Computed values

With LAK on r2SCAN geometries, we obtain for an O atom (bonded to 1 In, 2 Ga and 1 Zn; 3.41 Å from the defect) at an O vacancy (charge +2; the missing O was bonded to 3 In; nearest metals In at 2.3 Å, In at 2.4 Å, In at 2.7 Å, Ga at 3.0 Å and Zn at 3.1 Å) in amorphous oxide with a metal composition of In:Ga:Zn = 4:2:3 (remark: such values missed their lab check; a learned potential made the glass; includes a lasting rearrangement of the glass) a ¹⁷O quadrupole coupling constant (C_Q) of -1.30 MHz.

With r2SCAN with semicore states, we obtain for an O atom (bonded to 1 In and 3 Zn at 1.94 to 2.40 Å) in amorphous In-Zn oxide (In:Zn = 1:3) (defect-free, quenched sample 2) (remark: such values missed their lab check; a learned potential made the glass; the sign means little, as η is near 1) a ¹⁷O quadrupole coupling constant (C_Q) of 1.27 MHz.

Calculations on an O atom (bonded to 1 In, 1 Ga and 1 Zn; 3.35 Å from the defect) at interstitial H (charge -1; as H on metal; nearest metals Zn at 1.7 Å, Zn at 1.8 Å, Zn at 2.9 Å, In at 3.0 Å and Ga at 3.6 Å) in amorphous InGaZnO4 of low density (5.24 g/cm³) with HSE06 on r2SCAN geometries (remark: such values missed their lab check; a learned potential made the glass; usually not the lowest form at this charge; includes a lasting rearrangement of the glass) yield a ¹⁷O quadrupole coupling constant (C_Q) of 5.21 MHz.

Calculations on an O atom (bonded to 2 Ga and 2 Zn; 3.11 Å from the defect) at interstitial H (charge -1; as a hydroxyl; nearest metals Ga at 2.3 Å, Zn at 2.3 Å, Zn at 2.4 Å, Zn at 2.6 Å and Zn at 2.7 Å) in gallium zinc oxide (amorphous, 1 Ga per 2 Zn) with HSE06 on r2SCAN geometries (remark: such values missed their lab check; a learned potential made the glass; metals trap two of the electrons, and in HSE06 such forms are almost never as stable as charge +1; includes a lasting rearrangement of the glass; the sign means little, as η is near 1) yield a ¹⁷O quadrupole coupling constant (C_Q) of 3.77 MHz.

Calculations on an O atom (bonded to 4 Zn; 1.99 Å from the defect) at interstitial H (charge -1; as a hydroxyl; nearest metals Zn at 2.3 Å, Zn at 2.4 Å, Ga at 2.5 Å, Zn at 2.5 Å and Zn at 2.6 Å) in gallium zinc oxide (amorphous, 1 Ga per 5 Zn) with LAK on r2SCAN geometries (remark: such values missed their lab check; a learned potential made the glass; it may ionize in a larger cell; metals trap two of the electrons, and in HSE06 such forms are almost never as stable as charge +1; includes a lasting rearrangement of the glass) yield a ¹⁷O quadrupole coupling constant (C_Q) of -1.51 MHz.

Calculations on an O atom (bonded to 3 In at 2.07 to 2.17 Å) in amorphous oxide with a metal composition of In:Ga:Zn = 2:1:1 (pristine, quenched model 1) with LAK on r2SCAN geometries (remark: such values missed their lab check; a learned potential made the glass) yield a ¹⁷O quadrupole coupling constant (C_Q) of 4.05 MHz.

With DFT (r2SCAN), we obtain for an O atom (bonded to 3 Ga at 1.81 to 1.92 Å) in amorphous Ga₂O₃ (a-Ga₂O₃) (pristine, quenched model 3) (remark: such values missed their lab check; a learned potential made the glass) a ¹⁷O quadrupole coupling constant (C_Q) of 4.37 MHz and a ηQ of 0.23.

Calculations on an O atom (bonded to 2 In and 2 Zn; 2.74 Å from the defect) at an O vacancy (charge +2; the missing O was bonded to 3 In and 2 Zn; nearest metals In at 2.5 Å, In at 2.5 Å, Zn at 2.5 Å, In at 2.6 Å and Zn at 2.7 Å) in indium zinc oxide (amorphous, 1 In per 5 Zn) with HSE06 on r2SCAN geometries (remark: such values missed their lab check; a learned potential made the glass) yield a ¹⁷O quadrupole coupling constant (C_Q) of 4.07 MHz.

With DFT (r2SCAN), we obtain for an O atom (bonded to 3 In at 2.09 to 2.12 Å) in amorphous oxide with a metal composition of In:Ga:Zn = 2:1:2 (pristine, quenched model 2) (remark: such values missed their lab check; a learned potential made the glass) a ¹⁷O quadrupole coupling constant (C_Q) of 4.31 MHz and a ηQ of 0.81.

With r2SCAN with semicore states, we obtain for an O atom (bonded to 1 In and 3 Zn at 1.90 to 2.17 Å) in amorphous In-Ga-Zn oxide (In:Ga:Zn = 5:1:6) (defect-free, quenched sample 4) (remark: such values missed their lab check; a learned potential made the glass) a ¹⁷O quadrupole coupling constant (C_Q) of 1.90 MHz.

Calculations on an O atom (bonded to 3 In and 1 Zn; 2.88 Å from the defect) at an O vacancy holding two H (charge 0; as two H on metals; the missing O was bonded to 4 In; nearest metals In at 1.9 Å, In at 2.2 Å, In at 2.4 Å, In at 2.4 Å and Ga at 3.4 Å) in amorphous oxide with a metal composition of In:Ga:Zn = 3:1:2 with LAK on r2SCAN geometries (remark: such values missed their lab check; a learned potential made the glass) yield a ¹⁷O quadrupole coupling constant (C_Q) of -1.56 MHz.

With HSE06 on r2SCAN geometries, we obtain for an O atom (bonded to 3 In; 3.63 Å from the defect) at an O vacancy (charge 0; the missing O was bonded to 3 In and 1 Zn; nearest metals In at 1.8 Å, Zn at 2.4 Å, In at 2.6 Å, In at 2.7 Å and In at 3.0 Å) in indium zinc oxide (amorphous, 5 In per 1 Zn) (remark: such values missed their lab check; a learned potential made the glass; it may ionize in a larger cell) a ¹⁷O quadrupole coupling constant (C_Q) of 5.28 MHz.

With HSE06 on r2SCAN geometries, we obtain for an O atom (bonded to 1 In and 3 Ga; 3.56 Å from the defect) at interstitial H (charge -1; as a hydroxyl; nearest metals Ga at 2.4 Å, Ga at 2.7 Å, In at 2.7 Å, Ga at 2.9 Å and Ga at 3.6 Å) in indium gallium oxide (amorphous, 1 In per 5 Ga) (remark: such values missed their lab check; a learned potential made the glass; metals trap two of the electrons, and in HSE06 such forms are almost never as stable as charge +1; includes a lasting rearrangement of the glass) a ¹⁷O quadrupole coupling constant (C_Q) of 1.82 MHz.

Calculations on an O atom (bonded to 1 In and 2 Ga; to 2 In and 2 Ga without the defect; 2.81 Å from the defect) at an O vacancy holding one H (charge +1; as H on metal; the missing O was bonded to 2 In and 1 Ga; nearest metals Ga at 1.7 Å, In at 2.1 Å, In at 2.8 Å, Ga at 3.1 Å and Ga at 3.2 Å) in indium gallium oxide (amorphous, 1 In per 1 Ga) with DFT (r2SCAN) (remark: such values missed their lab check; a learned potential made the glass) yield a ¹⁷O quadrupole coupling constant (C_Q) of 4.92 MHz and a ηQ of 0.11.

Calculations on an O atom (bonded to 2 Ga and 1 Zn; 3.37 Å from the defect) at interstitial H (charge -1; as a hydroxyl; nearest metals Ga at 2.6 Å, Zn at 2.7 Å, Ga at 3.1 Å, Ga at 3.2 Å and Ga at 3.3 Å) in gallium zinc oxide (amorphous, 5 Ga per 1 Zn) with DFT (r2SCAN) (remark: such values missed their lab check; a learned potential made the glass; metals trap two of the electrons, and in HSE06 such forms are almost never as stable as charge +1; includes a lasting rearrangement of the glass) yield a ¹⁷O quadrupole coupling constant (C_Q) of 5.28 MHz and a ηQ of 0.07.

Calculations on an O atom (neighbours Ga at 1.88 Å (which has 4 O), Zn at 1.99 Å (5 O), Zn at 2.18 Å (4 O), In at 2.23 Å (6 O); 2.59 Å from the defect) at interstitial H (charge -1; as H on metal; nearest metals Zn at 1.7 Å, In at 2.1 Å, Zn at 2.3 Å, Ga at 2.6 Å and In at 3.2 Å) in amorphous oxide with a metal composition of In:Ga:Zn = 1:1:2 with DFT (r2SCAN) (remark: such values missed their lab check; a learned potential made the glass; usually not the lowest form at this charge) yield a ¹⁷O quadrupole coupling constant (C_Q) of 2.89 MHz and a ηQ of 0.78.

Calculations on an O atom (bonded to 3 In and 1 Ga; 3.72 Å from the defect) at an O vacancy holding two H (charge +2; as one H on metal and a hydroxyl; the missing O was bonded to 2 In and 2 Zn; nearest metals In at 2.0 Å, Zn at 2.2 Å, In at 2.4 Å, Zn at 2.7 Å and Zn at 3.1 Å) in amorphous oxide with a metal composition of In:Ga:Zn = 3:1:1 with LAK on r2SCAN geometries (remark: such values missed their lab check; a learned potential made the glass) yield a ¹⁷O quadrupole coupling constant (C_Q) of -1.53 MHz.

With LAK on r2SCAN geometries, we obtain for an O atom (neighbours Ga at 1.85 Å (which has 4 O), Zn at 1.96 Å (3 O), Zn at 1.99 Å (3 O), Zn at 1.99 Å (4 O); 2.73 Å from the defect) at an O vacancy holding one H (charge +1; as H on metal; the missing O was bonded to 1 Ga and 3 Zn; nearest metals Ga at 1.7 Å, Zn at 1.9 Å, Zn at 2.5 Å, Zn at 2.6 Å and Zn at 3.2 Å) in amorphous oxide with a metal composition of In:Ga:Zn = 1:1:4 (remark: such values missed their lab check; a learned potential made the glass; includes a lasting rearrangement of the glass) a ¹⁷O quadrupole coupling constant (C_Q) of -2.02 MHz and a ηQ of 0.47.

Calculations on an O atom (bonded to 1 In and 2 Ga; 2.69 Å from the defect) at an O vacancy holding two H (charge 0; as two H on metals; the missing O was bonded to 3 Ga; nearest metals Ga at 1.8 Å, Ga at 2.0 Å, Ga at 2.4 Å, Ga at 2.8 Å and Zn at 3.2 Å) in amorphous oxide with a metal composition of In:Ga:Zn = 1:4:1 with HSE06 on r2SCAN geometries (remark: such values missed their lab check; a learned potential made the glass) yield a ¹⁷O quadrupole coupling constant (C_Q) of 6.05 MHz.

Calculations on an O atom (bonded to 3 In and 1 Zn; 3.47 Å from the defect) at an O vacancy holding two H (charge +2; as one H on metal and a hydroxyl; the missing O was bonded to 3 In and 1 Zn; nearest metals In at 2.1 Å, In at 2.1 Å, In at 2.6 Å, Zn at 2.7 Å and In at 3.6 Å) in amorphous oxide with a metal composition of In:Ga:Zn = 5:1:3 with DFT (r2SCAN) (remark: such values missed their lab check; a learned potential made the glass; includes a lasting rearrangement of the glass) yield a ¹⁷O quadrupole coupling constant (C_Q) of -2.57 MHz and a ηQ of 0.62.

With r2SCAN with semicore states, we obtain for an O atom (bonded to 3 Ga at 1.82 to 1.90 Å) in gallium zinc oxide (amorphous, 1 Ga per 1 Zn) (pristine, quenched model 2) (remark: such values missed their lab check; a learned potential made the glass) a ¹⁷O quadrupole coupling constant (C_Q) of 5.99 MHz.

With HSE06 on r2SCAN geometries, we obtain for an O atom (bonded to 3 Ga at 1.85 to 1.99 Å) (the higher in coupling of 2 such) in amorphous oxide with a metal composition of In:Ga:Zn = 2:2:1 (pristine, quenched model 7) (remark: such values missed their lab check; a learned potential made the glass) a ¹⁷O quadrupole coupling constant (C_Q) of 5.92 MHz.

Calculations on an O atom (bonded to 2 In and 2 Zn at 1.90 to 2.24 Å) in indium zinc oxide (amorphous, 1 In per 1 Zn) (pristine, quenched model 3) with DFT (r2SCAN) (remark: such values missed their lab check; a learned potential made the glass) yield a ¹⁷O quadrupole coupling constant (C_Q) of -1.60 MHz and a ηQ of 0.57.

Calculations on an O atom (bonded to 3 In at 2.04 to 2.11 Å) in amorphous In2O3 (defect-free, quenched sample 2) with r2SCAN with semicore states (remark: such values missed their lab check; a learned potential made the glass; the sign means little, as η is near 1) yield a ¹⁷O quadrupole coupling constant (C_Q) of -3.60 MHz.

Calculations on an O atom (bonded to 4 Zn; 3.80 Å from the defect) at interstitial H (charge -1; as H on metal; nearest metals Zn at 1.7 Å, Zn at 1.7 Å, Ga at 2.6 Å, Zn at 2.7 Å and Ga at 3.0 Å) in amorphous oxide with a metal composition of In:Ga:Zn = 1:3:6 with DFT (r2SCAN) (remark: such values missed their lab check; a learned potential made the glass; usually not the lowest form at this charge) yield a ¹⁷O quadrupole coupling constant (C_Q) of 3.13 MHz and a ηQ of 0.75.

Calculations on an O atom (bonded to 2 In and 1 Zn; 3.63 Å from the defect) at an O vacancy (charge +2; the missing O was bonded to 1 In, 1 Ga and 1 Zn; nearest metals Zn at 2.4 Å, In at 2.9 Å, Ga at 3.2 Å, Ga at 3.3 Å and Ga at 3.4 Å) in amorphous oxide with a metal composition of In:Ga:Zn = 1:3:2 with LAK on r2SCAN geometries (remark: such values missed their lab check; a learned potential made the glass) yield a ¹⁷O quadrupole coupling constant (C_Q) of 4.55 MHz.

Calculations on an O atom (bonded to 3 In and 1 Zn; 3.76 Å from the defect) at interstitial H (charge -1; as a hydroxyl; nearest metals Ga at 2.3 Å, Zn at 2.5 Å, Ga at 2.6 Å, In at 2.8 Å and In at 2.8 Å) in amorphous In-Ga-Zn oxide (In:Ga:Zn = 3:2:1) with DFT (r2SCAN) (remark: such values missed their lab check; a learned potential made the glass; metals trap two of the electrons, and in HSE06 such forms are almost never as stable as charge +1; includes a lasting rearrangement of the glass) yield a ¹⁷O quadrupole coupling constant (C_Q) of 3.02 MHz and a ηQ of 0.31.